Computed values

formula	case	theory	remark	result
amorphous SiO2 surface bearing 4.1 OH groups per nm²	HfCl4 adsorbed on a full inhibitor layer of (dimethylamino)trimethylsilane (bound by SiMe3(NMe2) + H* → SiC3H9* + C2H7N; 2.8 per nm²), less one molecule per cell,, simulation cell cross-section 1.45 nm²	r²SCAN+rVV10	one patch of a glass that a learned potential made; the slab has a lower form	shortest distance from the molecule's Hf to the surface's O 2.35 Å; height of the precursor's Hf above the undisturbed layer's top heavy atom -0.4 Å; net Bader charge of the adsorbed molecule -0.06 e
amorphous TiO2 with 4.1 OH per nm²	Hf(NO3)4 adsorbed, 1.46 nm² cell	r²SCAN+rVV10	one patch of a glass that a learned potential made	shortest distance from the molecule's Hf to the surface's O 2.10 Å; shortest distance from the molecule's O to the surface's Ti 2.30 Å; elongation of the molecule's most stretched Hf-O bond on adsorption 10 %; net Bader charge of the adsorbed molecule -0.09 e
model native oxide of Mo: a-MoO3, 4.1 OH nm⁻²	tetrakis(dimethylamido)hafnium adsorbed on a full inhibitor layer of ethanol (bound by EtOH + OH* → C2H5O* + H2O; 3.4 per nm²), less one molecule per cell,, simulation cell cross-section 1.46 nm²	r²SCAN+rVV10	a structure isn't fully relaxed; one patch of a glass that a learned potential made	shortest distance from the molecule's Hf to the surface's O 2.15 Å; height of the precursor's Hf above the undisturbed layer's top heavy atom -0.1 Å; net Bader charge of the adsorbed molecule 0.91 e
molybdenum (110) surface with an ordered (2×1) oxygen adlayer in three-fold hollows at half-monolayer coverage	tetrakis(dimethylamido)hafnium adsorbed, simulation cell cross-section 1.12 nm²	r²SCAN+rVV10	the adsorbed molecule has a nearly broken bond	shortest distance from the molecule's Hf to the surface's O 2.19 Å; shortest distance from the molecule's N to the surface's Mo 2.30 Å; elongation of the molecule's most stretched Hf-N bond on adsorption 20 %; net Bader charge of the adsorbed molecule 0.29 e
hydroxylated m-ZrO2(-111) surface (4.5 bridging OH/nm²)	HfCl4 adsorbed on a full inhibitor layer of butanal (bound by butanal + H* → C4H9O*; 3.0 per nm²), less one molecule per cell,, simulation cell cross-section 1.33 nm²	r²SCAN+rVV10	-	shortest distance from the molecule's Hf to the surface's O 2.12 Å; height of the precursor's Hf above the undisturbed layer's top heavy atom -2.1 Å; net Bader charge of the adsorbed molecule -0.15 e
amorphous Ta2O5 surface bearing 4.7 OH groups per nm²	(cyclopentadienyl)trimethoxohafnium adsorbed, simulation cell cross-section 1.27 nm²	r²SCAN+rVV10	includes a rearrangement of the surface; one patch of a glass that a learned potential made; the slab has a lower form	shortest distance from the molecule's Hf to the surface's O 2.19 Å; shortest distance from the molecule's O to the surface's Ta 2.13 Å; shortest distance from the molecule's O to the surface's H 1.94 Å; elongation of the molecule's most stretched Hf-O bond on adsorption 13 %; net Bader charge of the adsorbed molecule 0.15 e
(0001) facet of wurtzite-type ZnO bearing 5.6 bridging hydroxyl (OH) groups per square nanometer	HfCl4 adsorbed, simulation cell cross-section 1.08 nm²	r²SCAN+rVV10	includes a rearrangement of the surface; the polar slab has an unscreened field	shortest distance from the molecule's Hf to the surface's O 1.84 Å; shortest distance from the molecule's Cl to the surface's Zn 2.41 Å; elongation of the molecule's most stretched Hf-Cl bond on adsorption 11 %; net Bader charge of the adsorbed molecule -0.25 e
hydroxylated hexagonal La2O3(0001), with 10.0 OH per nm²	HfCl4 adsorbed, 1.20 nm² cell	r²SCAN+rVV10	includes a rearrangement of the surface; the slab has a lower form; the surface has many forms, and lower ones may exist	shortest distance from the molecule's Hf to the surface's O 1.97 Å; shortest distance from the molecule's Cl to the surface's La 3.15 Å; shortest distance from the molecule's Cl to the surface's H 2.24 Å; elongation of the molecule's most stretched Hf-Cl bond on adsorption 11 %; net Bader charge of the adsorbed molecule -0.33 e
OH-terminated 4H-SiC(0001) (one OH per surface Si atom)	HfCl4 adsorbed, simulation cell cross-section 0.98 nm²	r²SCAN+rVV10	on the hexagonally stacked one of this polytype's two terraces	shortest distance from the molecule's Hf to the surface's O 2.23 Å; shortest distance from the molecule's Cl to the surface's H 2.14 Å; elongation of the molecule's most stretched Hf-Cl bond on adsorption 7 %; net Bader charge of the adsorbed molecule -0.02 e